Computed values

r²SCAN with HSE06 band edges run on orthorhombic barium disilicide finished: n-type pinning energy below the conduction band minimum = -0.69 eV
r2SCAN run on strontium diselenite (SrSe2O5) (space group P-1), (001) face, terminated by O over Se finished: isotropic part of the surface stress tensor (positive for tension) = 0.0 N/m